DFT results

HSE06 gives the (11-20) surface of CsRb3Au4 (space group R-3m) (11.5 Å film) an E_surf of 0.15 J m⁻².

PBEsol predicts that the (110) surface of Ba-Ca-Zn compound BaCaZn (space group P4/nmm, No. 129) (t_film = 10.9 Å) has an E_surf of 0.49 J m⁻².

r²SCAN+rVV10 predicts that the (110) surface of Mg-Mo-Ir compound MgMo4Ir5 (space group P4/mmm, No. 123) (t_film = 7.8 Å) has an E_surf of 3.44 J m⁻².

r²SCAN+D3(BJ)+SOC predicts that the (010) surface of Pt-In compound Pt5In (space group Cmmm, No. 65) (t_film = 17.9 Å) (remark: doubtful: it includes the strain energy of another functional's geometry) has an E_surf of 2.51 J m⁻².